## germanium, S_{Ge}–F_{i}, lowest-energy structure taken separately for each charge
HSE results
remark: it may have changed its form; a charge isn't stable at this strain
charge transition level ε(+1/-1) relative to the VBM at +2% biaxial strain in the (001) plane, most favorable defect orientation: 0.488 eV